- Y5S7 [C2/m, no. 12]: r2SCAN E_form -2.43 eV/atom
- AlBiLa2O6 [I4/m, no. 87]: PBEsol E_form -2.73 eV/atom
- SnNb7 [I4/mmm, no. 139]: rev-vdW-DF2 E_form 0.01 eV/atom
- LaGeTaO6 [P42nm, no. 102]: PBEsol E_form -2.62 eV/atom